Calculated properties

| formula | system | theory | remark | +5/+4 CTL referenced to the VBM of amorphous InGaZnO₄ [eV] |
|---|---|---|---|---|
| missing O atom with Se added, near the boundary of amorphous SiO₂ on amorphous InGaZnO₄ | within non-crystalline InGaZnO₄, 1.3 Å from interface no. 1 | TASK | one site in one model; one charge is only metastable; the glass itself may hold the carrier; the passivant doesn't stay bonded at the defect; includes a wider rearrangement of the stack; an unsure charge correction; the same calculation in HSE06 missed its lab check | -0.20 |